[r²SCAN] Ta substituting for Al at the (211) twin boundary of θ-CuAl₂, 1.36 solutes per nm² of boundary (remark: not checked against measurements; may include another fault beside the boundary): segregation energy from the same sort of site in bulk CuAl2 (negative if bound) (most stable site) = -0.65 eV